Computed values

1. gas-phase fragmentation of the Ge(SiCl₃)Cl₃⁻ anion to GeCl₃⁻ and neutral SiCl₃: ωB97M-V//ωB97X-D3(BJ) (remark: not checked against measurements) dissociation energy at 0 K 0.91 eV
2. reaction MgCl(NH₂)⁺(g) → MgCl⁺(g) + NH₂(g): ωB97M-V//ωB97X-D3(BJ) (remark: not checked against measurements) dissociation energy at 0 K 2.27 eV
3. fragmentation of gas-phase HfCl₄(AsH₃)⁺ to AsH₃⁺ and neutral HfCl₄: ωB97M-V//ωB97X-D3(BJ) (remark: not checked against measurements) dissociation energy at 0 K 0.43 eV
4. the gas-phase dissociation Mo(CO)4(PMe3)⁺ → Mo(CO)3(PMe3)⁺ + CO: ωB97M-V//ωB97X-D3(BJ) (remark: not checked against measurements; far from the other functionals) dissociation energy at 0 K 1.39 eV
5. the gas-phase dissociation SiH(NEt2)⁺ → SiH⁺ + NEt2: ωB97M-V//ωB97X-D3(BJ) (remark: not checked against measurements) dissociation energy at 0 K 3.92 eV
6. rearranged CrO₂Br₂⁺ → CrOBr₂⁺ + O (gas phase): ωB97M-V//ωB97X-D3(BJ) (remark: not checked against measurements; unsure, as CCSD(T) disagrees; the double hybrid and the other functionals disagree; spin-contaminated) dissociation energy at 0 K 3.13 eV
7. gas-phase dissociation InMe3(NCMe)⁺ → InMe2(NCMe)⁺ + CH3, NCMe: acetonitrile: ωB97M-V//ωB97X-D3(BJ) (remark: not checked against measurements) dissociation energy at 0 K 0.39 eV
8. gas-phase dissociation (SiMeCl2)2⁺ → CH3SiCl2SiCl2⁺ + CH3, parent molecule: 1,1,2,2-tetrachloro-1,2-dimethyldisilane: ωB97M-V//ωB97X-D3(BJ) (remark: not checked against measurements) dissociation energy at 0 K 1.97 eV
9. gas-phase dissociation TiMeF2⁻ → TiF2⁻ + CH3: ωB97M-V//ωB97X-D3(BJ) (remark: not checked against measurements; a ground state's spin is unsure) dissociation energy at 0 K 2.55 eV
10. fragmentation of gas-phase SiCl(NH₂)₂⁺ to NH₂⁺ and neutral SiCl(NH₂): ωB97M-V//ωB97X-D3(BJ) (remark: not checked against measurements) dissociation energy at 0 K 7.42 eV
11. gas-phase dissociation AlCl3(NMe3)⁻ (in loosely held pieces) → AlCl2(NMe3) + Cl⁻: ωB97M-V//ωB97X-D3(BJ) (remark: not checked against measurements) dissociation energy at 0 K 2.18 eV
12. the gas-phase dissociation W(NtBu)(NMe2)2⁺ → W(NtBu)(NMe2)⁺ + NMe2: ωB97M-V//ωB97X-D3(BJ) (remark: not checked against measurements; a ground state's spin is unsure; spin-contaminated) dissociation energy at 0 K 4.49 eV
13. gas-phase dissociation Nb(NtBu)Br3⁺ → NbBr3⁺ + NtBu: ωB97M-V//ωB97X-D3(BJ) (remark: not checked against measurements) dissociation energy at 0 K 4.12 eV
14. NH₂ + O⁺ dissociation channel of isolated H₂NO⁺: ωB97M-V//ωB97X-D3(BJ) (remark: not checked against measurements; unsure, as CCSD(T) disagrees) dissociation energy at 0 K 8.52 eV
15. rearranged Co(O)H⁺ → CoO⁺ + H (gas phase): ωB97M-V//ωB97X-D3(BJ) (remark: not checked against measurements; unsure, as CCSD(T) disagrees) dissociation energy at 0 K 4.74 eV
16. the gas-phase dissociation WF5(NCO)⁺ → WF5⁺ + NCO: ωB97M-V//ωB97X-D3(BJ) (remark: not checked against measurements) dissociation energy at 0 K 1.48 eV
17. TiHF₂⁻(g) → TiF₂⁻(g) + H(g): ωB97M-V//ωB97X-D3(BJ) (remark: not checked against measurements) dissociation energy at 0 K 2.85 eV
18. the gas-phase dissociation ReO2(NH2)⁺ → ReO2⁺ + NH2: ωB97M-V//ωB97X-D3(BJ) (remark: not checked against measurements; a ground state's spin is unsure) dissociation energy at 0 K 4.98 eV
19. reaction Rh(OH)₃⁺(g) → Rh(OH)₂⁺(g) + OH(g): ωB97M-V//ωB97X-D3(BJ) (remark: not checked against measurements; a ground state's spin is unsure) dissociation energy at 0 K 2.49 eV
20. the gas-phase dissociation ZrCpMe3⁻ → ZrCpMe2⁻ + CH3: ωB97M-V//ωB97X-D3(BJ) (remark: not checked against measurements; a ground state's spin is unsure) dissociation energy at 0 K 2.88 eV
21. the gas-phase dissociation SiMeI3⁺ (rearranged) → SiMeI2⁺ + I: ωB97M-V//ωB97X-D3(BJ) (remark: not checked against measurements) dissociation energy at 0 K 0.92 eV
22. the gas-phase dissociation Si(CH2tBu)Cl3⁻ → Si(CH2tBu)Cl2 + Cl⁻: ωB97M-V//ωB97X-D3(BJ) (remark: not checked against measurements) dissociation energy at 0 K 1.52 eV
23. gas-phase F-loss channel [CHF₂Br]⁺ → [CHFBr]⁺ + F: ωB97M-V//ωB97X-D3(BJ) (remark: not checked against measurements) dissociation energy at 0 K 2.41 eV
24. the gas-phase dissociation SiH(OMe)⁺ → SiH + OCH3⁺ (rearranged): ωB97M-V//ωB97X-D3(BJ) (remark: not checked against measurements) dissociation energy at 0 K 3.41 eV